DFT results

HfPt2S2Se4 (P3m1), -1.6% (0001) biaxial strain; r2SCAN+D3(BJ); atomic volume: 21.6 Å³ per atom
Mg2AgAlTe4 (I-42m), -1% (100) biaxial strain; HSE06; electron band mass: 0.17 m_e
TiNb2Mo4 (R3m); PBEsol; average DOS within approximately ±0.2 eV of the Fermi level: 1.086 states/eV per atom
ordered Si0.375Ge0.625O2 (P1), under 3 GPa; vdW-DF2; electron band mass: 0.45 m_e